compound  symmetry  case  method  remark  result
Ti3NbSi8  #38  As_Si (next to 2 Nb, 4 Si and 2 Ti), 12.5% As  PW91  -  electronic DOS in a window of about ±0.4 eV centered on the Fermi energy 0.432 states/eV per atom
C15 HfZn2  Fd-3m  neutral Hf vacancy, 24-atom cell  r2SCAN  doubtful: the average over energy may be far from the value at the Fermi level itself, and can even change the other way  electronic DOS in a window of about ±0.4 eV centered on the Fermi energy 0.669 states/eV per atom
TaWMoP3  P3m1  -  optB88-vdW  -  electronic DOS in a window of about ±0.4 eV centered on the Fermi energy 0.408 states/eV per atom
CaB3C3  #160  Y_Ca, 1 in 4  PBEsol  -  electronic DOS in a window of about ±0.4 eV centered on the Fermi energy 0.281 states/eV per atom
Fe3C  #62  Mn_Fe (13-fold site), 1 in 24  PBEsol  -  electronic DOS in a window of about ±0.4 eV centered on the Fermi energy 1.023 states/eV per atom; spin polarization P close to the Fermi level -0.96 %; net spin magnetization integrated over the cell 35.97 Bohr magnetons; highest spin magnetic moment among all atomic sites 1.740 Bohr magnetons
GeSi5C5Sn  #156  In_Si (site 1 of 5), 1 in 15  LDA  -  electronic DOS in a window of about ±0.4 eV centered on the Fermi energy 0.094 states/eV per atom
BaTaNb2O6  #38  neutral V_Nb, 30-atom cell  r2SCAN  -  electronic DOS in a window of about ±0.4 eV centered on the Fermi energy 0.123 states/eV per atom
In3AlGa2As3Sb3  #157  -  PBE  -  electronic DOS in a window of about ±0.4 eV centered on the Fermi energy 0.112 states/eV per atom
YCoNi4  Cmmm  -  PBEsol  -  electronic DOS in a window of about ±0.4 eV centered on the Fermi energy 1.124 states/eV per atom; spin polarization P close to the Fermi level -49.96 %; highest spin magnetic moment among all atomic sites 1.492 Bohr magnetons; mixing enthalpy with respect to P6/mmm YNi5 and P6/mmm YCo5 10.16 meV atom⁻¹
TaSiC2  #156  Sb_Si (site 3 of 3), 1 in 9  optB88-vdW  -  electronic DOS in a window of about ±0.4 eV centered on the Fermi energy 0.358 states/eV per atom
NiTe2  C2/m  under -0.75% of biaxial strain in the (10-10) plane  PBE+D2  -  electronic DOS in a window of about ±0.4 eV centered on the Fermi energy 0.527 states/eV per atom
CrFeB4  P-6m2  -  PBEsol  -  electronic DOS in a window of about ±0.4 eV centered on the Fermi energy 0.465 states/eV per atom